Computed values

Within PET-MAD-S 1.6 (machine-learned potential), AlSb is found to have a longitudinal speed of sound in a polycrystal of 4.523 km/s, a transverse speed of sound in a polycrystal of 2.497 km/s and an elastic Debye temperature of 267.9 K. Measurements on it find a longitudinal speed of sound of 4.85 km/s (298 K), a transverse speed of sound of 2.84 km/s and a Debye temperature of 292 K.
Within DFT (PBEsol), Y4SnSiS2 in I-4m2 is found to have a longitudinal speed of sound in a polycrystal of 5.257 km/s, a transverse speed of sound in a polycrystal of 3.027 km/s and an elastic Debye temperature of 349.2 K.
NbMo3Al4 in I4mm was studied in DFT (PBEsol), where its longitudinal speed of sound in a polycrystal equals 6.478 km/s, its transverse speed of sound in a polycrystal equals 3.518 km/s and its elastic Debye temperature equals 468.6 K.
MnPt2Al in P4/mmm was studied in DFT (PBEsol) (remark: not the ground state), where its longitudinal speed of sound in a polycrystal equals 4.710 km/s, its transverse speed of sound in a polycrystal equals 2.447 km/s and its elastic Debye temperature equals 336.2 K.
Within PET-OMAD-S (machine-learned potential), RhAsTe in P2_13 is found to have a longitudinal speed of sound in a polycrystal of 4.931 km/s, a transverse speed of sound in a polycrystal of 2.759 km/s and an elastic Debye temperature of 339.5 K.
Within r2SCAN meta-GGA, CoAlO4 in Cmmm is found to have a longitudinal speed of sound in a polycrystal of 9.088 km/s, a transverse speed of sound in a polycrystal of 5.003 km/s and an elastic Debye temperature of 802.6 K.
YRhSb in F-43m was studied in PET-OMat-S (machine-learned potential), where its longitudinal speed of sound in a polycrystal equals 4.316 km/s, its transverse speed of sound in a polycrystal equals 2.057 km/s and its elastic Debye temperature equals 240.9 K.
Within DFT (PBEsol), BaAlGa3O7 in P63 is found to have a longitudinal speed of sound in a polycrystal of 6.677 km/s, a transverse speed of sound in a polycrystal of 3.643 km/s and an elastic Debye temperature of 522.5 K.
Mn2PAs in Pmn21 was studied in DFT (PBEsol), where its longitudinal speed of sound in a polycrystal equals 6.782 km/s, its transverse speed of sound in a polycrystal equals 4.005 km/s and its elastic Debye temperature equals 569.1 K.
Within DFT (PBEsol), BaSr3Cu2Si4O14 in Cm is found to have a longitudinal speed of sound in a polycrystal of 5.840 km/s, a transverse speed of sound in a polycrystal of 3.061 km/s and an elastic Debye temperature of 422.3 K.
Within DFT (PBEsol), Ta2NiPd3Au2 in C222 is found to have a longitudinal speed of sound in a polycrystal of 4.635 km/s, a transverse speed of sound in a polycrystal of 2.237 km/s and an elastic Debye temperature of 303.0 K.
Li3Lu3Se5S in Cm was studied in DFT (PBEsol), where its longitudinal speed of sound in a polycrystal equals 3.745 km/s, its transverse speed of sound in a polycrystal equals 2.217 km/s and its elastic Debye temperature equals 265.4 K.
Within MACE-MPA-0 (machine-learned potential), Sr3GaO in Pm-3m is found to have a longitudinal speed of sound in a polycrystal of 4.100 km/s, a transverse speed of sound in a polycrystal of 2.483 km/s and an elastic Debye temperature of 272.2 K.
Within DFT (PBEsol), SrCuMnTe3 in P21/m is found to have a longitudinal speed of sound in a polycrystal of 2.956 km/s, a transverse speed of sound in a polycrystal of 1.451 km/s and an elastic Debye temperature of 163.7 K.
Within SevenNet-l3i5 (machine-learned potential), In3Al2GaAs3Sb3 in P31m is found to have a longitudinal speed of sound in a polycrystal of 3.869 km/s, a transverse speed of sound in a polycrystal of 2.003 km/s and an elastic Debye temperature of 215.3 K.
Within DFT (PBEsol), Zr3TiB2 in Cm is found to have a longitudinal speed of sound in a polycrystal of 6.183 km/s, a transverse speed of sound in a polycrystal of 3.504 km/s and an elastic Debye temperature of 465.6 K.
Within DFT (PBEsol), Lu3TeSe2H3 in R32 is found to have a longitudinal speed of sound in a polycrystal of 4.366 km/s, a transverse speed of sound in a polycrystal of 2.696 km/s and an elastic Debye temperature of 352.1 K.
Within DFT (PBEsol), Ta4TiWMo10 in Cmmm is found to have a longitudinal speed of sound in a polycrystal of 5.620 km/s, a transverse speed of sound in a polycrystal of 2.904 km/s and an elastic Debye temperature of 385.5 K.
Within DFT (PBEsol), SrCaSe3S in Aem2 is found to have a longitudinal speed of sound in a polycrystal of 4.449 km/s, a transverse speed of sound in a polycrystal of 2.522 km/s and an elastic Debye temperature of 288.3 K.
Within PET-OMat-S (machine-learned potential), Ga4Al2PSb3As2 in P1 is found to have a longitudinal speed of sound in a polycrystal of 4.573 km/s, a transverse speed of sound in a polycrystal of 2.659 km/s and an elastic Debye temperature of 295.5 K.
Al2B4AsP3Sb2 in Cm was studied in r2SCAN meta-GGA, where its longitudinal speed of sound in a polycrystal equals 7.168 km/s, its transverse speed of sound in a polycrystal equals 4.388 km/s and its elastic Debye temperature equals 559.1 K.
Within HISS, TaNb in R-3m is found to have a longitudinal speed of sound in a polycrystal of 4.936 km/s, a transverse speed of sound in a polycrystal of 2.379 km/s and an elastic Debye temperature of 301.9 K. In experiments on Nb0.5Ta0.5 (alloy, Im-3m), the Debye temperature is 261 K.
Within HSE06 hybrid DFT, TiAuTl in F-43m is found to have a longitudinal speed of sound in a polycrystal of 3.741 km/s, a transverse speed of sound in a polycrystal of 1.781 km/s and an elastic Debye temperature of 215.5 K.
HfFeRhAl in F-43m was studied in SevenNet-l3i5 (machine-learned potential), where its longitudinal speed of sound in a polycrystal equals 5.218 km/s, its transverse speed of sound in a polycrystal equals 2.310 km/s and its elastic Debye temperature equals 317.6 K.
Nb2PdPtGe2 in Pmc2_1 was studied in DFT (PBEsol), where its longitudinal speed of sound in a polycrystal equals 5.175 km/s, its transverse speed of sound in a polycrystal equals 2.488 km/s and its elastic Debye temperature equals 333.0 K.
Within MACE-MPA-0 (machine-learned potential), InGa3Al2AsSb5 in P1 is found to have a longitudinal speed of sound in a polycrystal of 4.053 km/s, a transverse speed of sound in a polycrystal of 2.210 km/s and an elastic Debye temperature of 237.2 K.
CrSbSe in P213 was studied in PET-OMat-S (machine-learned potential), where its longitudinal speed of sound in a polycrystal equals 4.385 km/s, its transverse speed of sound in a polycrystal equals 2.483 km/s and its elastic Debye temperature equals 293.6 K.
Within r2SCAN meta-GGA, normal spinel Mg2SnO4 in Fd-3m is found to have a longitudinal speed of sound in a polycrystal of 7.291 km/s, a transverse speed of sound in a polycrystal of 3.900 km/s and an elastic Debye temperature of 579.2 K. In the lab, it shows a longitudinal speed of sound of 6.83 km/s (spinel, polycrystal) and a transverse speed of sound of 3.91 km/s (spinel, polycrystal).
Na3Ag2AuC6 in C2/m was studied in DFT (PBEsol), where its longitudinal speed of sound in a polycrystal equals 4.177 km/s, its transverse speed of sound in a polycrystal equals 2.280 km/s and its elastic Debye temperature equals 288.6 K.
BaPdGa in P2_13 was studied in SevenNet-0 (machine-learned potential), where its longitudinal speed of sound in a polycrystal equals 2.910 km/s, its transverse speed of sound in a polycrystal equals 1.006 km/s and its elastic Debye temperature equals 112.6 K.
Within DFT (PBEsol), LiSiGeAs3 in Cc is found to have a longitudinal speed of sound in a polycrystal of 4.395 km/s, a transverse speed of sound in a polycrystal of 2.343 km/s and an elastic Debye temperature of 277.9 K.
ZrAuGa in F-43m was studied in DFT (PBEsol), where its longitudinal speed of sound in a polycrystal equals 4.510 km/s, its transverse speed of sound in a polycrystal equals 2.308 km/s and its elastic Debye temperature equals 283.2 K.